Computed values

Task: estimate the HSE06 result for Cs₆ZnCl₈ (space group R3̄).
Answer: calculated smallest direct gap 5.84 eV and bandgap calculated with spin–orbit coupling (SOC) 5.73 eV

Task: estimate the r²SCAN+rVV10 result for Cs₃YSb₂ (space group Ibam).
Answer: calculated smallest direct gap 1.12 eV and bandgap calculated with spin–orbit coupling (SOC) 1.10 eV

Task: estimate the r²SCAN+rVV10 result for C10H10CuN4O6 (space group P21/c).
Answer: calculated smallest direct gap 1.70 eV

Q: What does HSE06 give for RbAuH3 (space group I4/mmm)?
A: The calculated smallest direct gap is 3.16 eV, the bandgap calculated with spin–orbit coupling (SOC) is 3.10 eV and the calculated minimum vertical band gap in the presence of SOC is 3.11 eV.

Q: What does HSE06 give for Sr₄GeN₄ (space group C2/c)?
A: The calculated smallest direct gap is 2.08 eV and the bandgap calculated with spin–orbit coupling (SOC) is 1.98 eV.

Task: estimate the r²SCAN+rVV10 result for C16H16O4S (space group P-1).
Answer: calculated smallest direct gap 2.33 eV

Q: What does HSE06 give for Sc₃NpS₆ (space group P2₁/m)?
A: The calculated smallest direct gap is 0.89 eV.

Q: What does HSE06 give for Ca₂AgGaF₈ (space group Cmmm)?
A: The calculated smallest direct gap is 4.77 eV and the bandgap calculated with spin–orbit coupling (SOC) is 4.43 eV.

Q: What does r²SCAN+rVV10 give for SbBrF₈ (space group Pcca)?
A: The calculated smallest direct gap is 3.37 eV and the bandgap calculated with spin–orbit coupling (SOC) is 3.31 eV.

Q: What does HSE06 give for Ge₂As₂O₇ (space group P1̄)?
A: The calculated smallest direct gap is 5.28 eV and the bandgap calculated with spin–orbit coupling (SOC) is 5.25 eV.

Q: What does HSE06 give for C₂₈H₂₆Cu₂N₆S₄ (space group P1̄)?
A: The calculated smallest direct gap is 1.68 eV and the bandgap calculated with spin–orbit coupling (SOC) is 1.66 eV.

Q: What does HSE06 give for Cs3KAu2Sb2 (space group Pm)?
A: The calculated smallest direct gap is 1.54 eV, the bandgap calculated with spin–orbit coupling (SOC) is 1.45 eV and the calculated minimum vertical band gap in the presence of SOC is 1.49 eV.

Task: estimate the GW (G0W0@r²SCAN) result for Ba8Bi4O17 (space group P1).
Answer: calculated smallest direct gap 2.80 eV, Z(VBM) 0.75, Z_CBM 0.77, bandgap calculated with spin–orbit coupling (SOC) 1.94 eV and calculated minimum vertical band gap in the presence of SOC 2.76 eV

Task: estimate the r²SCAN+rVV10 result for CdGa₂Br₆ (space group C2/c).
Answer: calculated smallest direct gap 3.07 eV

Q: What does r²SCAN+U give for RbInUCl₆ (space group P3̄1c)?
A: The calculated smallest direct gap is 1.70 eV and the bandgap calculated with spin–orbit coupling (SOC) is 1.44 eV.

Q: What does HSE06 give for Rb₂CoS₂ (space group Ibam)?
A: The calculated smallest direct gap is 3.75 eV.